Computed values

Na2AgF4 (space group P21/c); GW (G0W0@r2SCAN); computed E_gap: 4.55 eV
Mn6Zn2CN (space group P4/mmm); r2SCAN; manganese 3d density of states at the Fermi energy per eV per manganese atom: 0.44; zinc 3d density of states at the Fermi energy per eV per zinc atom: 0.010; carbon 2p density of states at the Fermi energy per eV per carbon atom: 0.19; nitrogen 2p density of states at the Fermi energy per eV per nitrogen atom: 0.043